Simulation summary

r²SCAN predicts that AuCu$_4$Hf (F$\bar{4}$3m) has a bulk modulus K of 174 GPa. HSE06 predicts that B$_4$Fe$_3$Li$_4$MnO$_{12}$ (P1) has a maximum absolute site-projected moment within Mn spheres of 4.13 μB and a maximum absolute site-projected moment within Fe spheres of 3.37 μB. r2SCAN+rVV10 predicts that C$_{12}$H$_8$Br$_2$O$_2$S (C2/c) has a C 2p orbital occupancy per atom of 2.8, a C 2p-band center vs. VBM (occupied states) of -4.51 eV, a H 1s orbital occupancy per atom of 0.7, a H 1s-band center vs. VBM (occupied states) of -5.62 eV, an O 2p orbital occupancy per atom of 4.8 and an O 2p-band center vs. VBM (occupied states) of -3.05 eV. r2SCAN+rVV10 predicts that Cr$_2$O$_{11}$Ta$_2$ (R$\bar{3}$m) has a bulk modulus K of 49 GPa. r²SCAN predicts that Ir$_2$Sn$_3$Zr$_3$ (P$\bar{6}$2m) has an average Bader volume per Zr atom of 14.0 Å3, an average Bader volume per Ir atom of 23.6 Å3 and an average Bader volume per Sn atom of 24.2 Å3. r²SCAN predicts that CaLaPd$_2$Zn$_2$ (P$\bar{3}$m1) has a d$_{NN}$(Pd–Zn) of 2.55 Å, a d$_{NN}$(Ca–Zn) of 3.14 Å and a d$_{NN}$(La–Pd) of 3.19 Å. r²SCAN predicts that Mo$_2$PdRh (P4/mmm) has a bandwidth of hyperbolic dispersion of 0.00 eV and an average interband ε₂ between 800 and 2500 nm of 59. r²SCAN gives Ca$_2$Ir$_3$V (P6$_3$/mmc) a reflectance at a wavelength of 450 nm of 55 %, a reflectance at a wavelength of 550 nm of 58 %, a reflectance at a wavelength of 633 nm of 62 % and a reflectance at a wavelength of 650 nm of 63 %. r²SCAN gives Ca$_2$CuIrO$_6$ (P2$_1$/c) a DOS(E$_F$) (with SOC) of 0.11 per eV per atom and an atomisation energy per atom including spin-orbit effects of 4.98 eV/atom. r2SCAN+rVV10 gives BaLa$_2$Sb$_2$ (P4/mbm) a La spin moment magnitude (with SOC) of 0.15 μB. r²SCAN gives Rh$_5$S$_8$Zn (F$\bar{4}$3m) an absolute difference between majority- and minority-spin VBM energies of 0.18 eV and an energy of the other spin channel's band edge above the conduction band minimum of 0.74 eV. r2SCAN shifted to the HSE06 gap + spin-orbit coupling predicts that CsNaTlSb (R3m) has a calculated absorption onset energy minus bandgap of 0.17 eV, an energy at which direct absorption first reaches 10 per micrometre of 1.36 eV, an optical absorption coefficient for vertical transitions at a wavelength of 589 nm of 33 per μm and an ideal solar cell efficiency η (thickness L = 0.5 μm, direct absorption) of 23.3 %. r²SCAN predicts that GaGeLaSr (Amm2) has a calculated E$_g$ of 0.00 eV. r²SCAN predicts that Y4Ga2O (P21/m) has a d ln M/d ln V of 0.26 and a K of 61.5 GPa. r²SCAN gives the 119Sn Mössbauer spectrum of KO$_2$Sn (P$\bar{1}$) an average Mössbauer isomer shift (IS) referenced to CaSnO$_3$ or SnO$_2$ of 1.38 mm/s. r²SCAN gives Ga$_3$PdY$_2$Zn$_4$ (P$\bar{4}$m2) a volume of 17.9 Å³/atom. r²SCAN gives B$_4$FeHf (Cmmm) a nearest-neighbour spacing d(B–B) of 1.68 Å, a d$_{NN}$(Fe–B) of 2.14 Å and a d$_{NN}$(Hf–B) of 2.48 Å. r2SCAN+rVV10 predicts that Pd$_3$Sb$_4$Sr$_2$Y (P$\bar{4}$m2) has a λ at the reflectance dip of 630 nm and a reflectance at the dip of 34 %. r²SCAN gives SnTiZn (Amm2) an average Bader volume per Ti atom of 12.4 Å3, an average Bader volume per Zn atom of 16.6 Å3 and an average Bader volume per Sn atom of 24.1 Å3. r²SCAN predicts that Ag$_3$AlSr$_2$Zn$_4$ (P$\bar{4}$m2) has a volume-normalised absorption cross-section of a small spherical particle in water over 400–700 nm of 25 μm²/μm³ and a volume-normalised absorption cross-section of a small spherical particle in water over 700–1350 nm of 3.6 μm²/μm³. r²SCAN gives Ir$_2$NiZn$_3$Zr$_3$ (P$\bar{6}$2m) an interband imaginary permittivity ε″ at 0.5 eV of 118, an interband imaginary permittivity ε″ at 0.75 eV of 54, an interband imaginary permittivity ε″ at 1 eV of 46, an interband imaginary permittivity ε″ at 1.25 eV of 22, an interband imaginary permittivity ε″ at 1.5 eV of 22 and an interband imaginary permittivity ε″ at 2 eV of 24. r²SCAN predicts that Ba$_2$Sn$_7$Zn (P$\bar{4}$m2) has a volume-normalised absorption cross-section of a small spherical particle in water over 400–700 nm of 12 μm²/μm³ and a volume-normalised absorption cross-section of a small spherical particle in water over 700–1350 nm of 3.2 μm²/μm³. r2SCAN+rVV10 gives C16H22N4NiO10S2 (P-1) a splitting between the top valence band and the next same-spin band of 0.25 eV and a ΔE to VB top of opposite spin of 0.11 eV. r²SCAN gives In$_3$Pd$_2$Sr$_2$ (C2/m) a ħω_p (intraband, unscreened) of 3.88 eV, a minimum Drude plasma frequency over polarization directions of 3.03 eV, a lowest plasmon energy of 10.90 eV, a −ε$_1$/ε$_2$ at 633 nm of 0.43, an absorptance averaged over the solar spectrum in the opaque limit of 39 % and a daylight transmittance of a 10 nm film of 34 %.